First-principles data

Compound	Space group	System	Method	Remark	Result
Ca4NbO9Ta	No. 158	-	MACE-MPA-0 (machine-learned potential)	-	lowest zone-center optical phonon frequency (negative if imaginary) 59.72 cm^-1
ordered Ir2Si0.5Ge0.5	No. 31	-	SevenNet-0 (machine-learned potential)	doubtful: it relaxed to a cell whose proportions differ from the given one's by over 8%	lowest zone-center optical phonon frequency (negative if imaginary) 47.64 cm^-1
GeHfO8Sn2	No. 65	-	MACE-MPA-0 (machine-learned potential)	-	lowest zone-center optical phonon frequency (negative if imaginary) 111.0 cm^-1
Co3HfSi4	No. 6	-	PET-OMat-S (machine-learned potential)	doubtful: it relaxed to a cell whose proportions differ from the given one's by over 8%	lowest zone-center optical phonon frequency (negative if imaginary) 95.93 cm^-1
C22H8S6	P-1	at 1 GPa	r2SCAN+D3(BJ)	-	lowest zone-center optical phonon frequency (negative if imaginary) 35.03 cm^-1
Al2B6Sc	No. 191	-	MACE-MPA-0 (machine-learned potential)	-	lowest zone-center optical phonon frequency (negative if imaginary) 214.6 cm^-1
Al2Co3Cu	No. 123	-	r²SCAN	doubtful: it relaxed to a cell whose proportions differ from the given one's by over 8%	lowest zone-center optical phonon frequency (negative if imaginary) 140.5 cm^-1
Sc2OsCu	P4/mmm	-	PET-OMat-S (machine-learned potential)	-	lowest zone-center optical phonon frequency (negative if imaginary) 118.2 cm^-1
AsB8N2P3Sb2	No. 5	-	SevenNet-0 (machine-learned potential)	-	lowest zone-center optical phonon frequency (negative if imaginary) 116.9 cm^-1
Fe3Gd4ReSi4	No. 121	-	PET-OMat-S (machine-learned potential)	-	lowest zone-center optical phonon frequency (negative if imaginary) 75.44 cm^-1
Cs4NbO12Ta3	No. 229	-	SevenNet-0 (machine-learned potential)	-	lowest zone-center optical phonon frequency (negative if imaginary) -269.8 cm^-1
Ag4TeO5	I4/m	-	PET-OMAD-S (machine-learned potential)	-	lowest zone-center optical phonon frequency (negative if imaginary) 20.12 cm^-1
Co3Ni3In2	R3m	-	PET-OMat-S (machine-learned potential)	-	lowest zone-center optical phonon frequency (negative if imaginary) 52.67 cm^-1
GaGe2Ni8	No. 71	-	PET-OMat-S (machine-learned potential)	-	lowest zone-center optical phonon frequency (negative if imaginary) 87.07 cm^-1
BaMgAg2Ta2O8	P-3	-	GGA-PBEsol	-	lowest zone-center optical phonon frequency (negative if imaginary) -41.37 cm^-1; average high-frequency dielectric constant 4.406; orientationally averaged refractive index in the long-wavelength limit 2.099; birefringence (n_e − n_o) 0.097
Sc5HfCu4	P4/mmm	-	GGA-PBEsol	-	lowest zone-center optical phonon frequency (negative if imaginary) 52.65 cm^-1
B1 InN	-	-1.6% (001) biaxial strain	WC	-	lowest zone-center optical phonon frequency (negative if imaginary) 227.5 cm^-1
Ta4V5	No. 164	-	r²SCAN	-	lowest zone-center optical phonon frequency (negative if imaginary) 56.39 cm^-1
SSe2TeZn4	No. 25	-	GGA-PBEsol	-	lowest zone-center optical phonon frequency (negative if imaginary) 58.17 cm^-1
Cl2H5P	No. 44	-	vdW-DF2	-	lowest zone-center optical phonon frequency (negative if imaginary) 39.57 cm^-1
RbScTe2	R-3m	-	GGA-PBEsol	-	lowest zone-center optical phonon frequency (negative if imaginary) 67.79 cm^-1
Al3As2Bi2In	No. 156	-	PET-MAD-S 1.6 (machine-learned potential)	-	lowest zone-center optical phonon frequency (negative if imaginary) 28.94 cm^-1
NiZrO3	R-3	-	rigid-ion Morse (force field)	-	lowest zone-center optical phonon frequency (negative if imaginary) 152.6 cm^-1
Co4Nb2Si3	No. 164	-	GGA-PBEsol	-	lowest zone-center optical phonon frequency (negative if imaginary) -166.7 cm^-1